DFT results

wurtzite GaN (P6_3mc, no. 186), Mn replacing Ga complexed with Sc replacing Ga, charge +2, spin 1, about Cs symmetry, nucleus: Ga with 4 N at 1.92 to 2.04 Å, 3.18 Å from the atom with the most spin, mean of 2 alike by DD-PBE0 on HSE06 geometries (remark: the isotropic part lacks core polarization) -> gallium-69 contact hyperfine constant 23.7 MHz, ⁶⁹Ga anisotropic hyperfine parameter b (A∥ = a + 2b) 2.14 MHz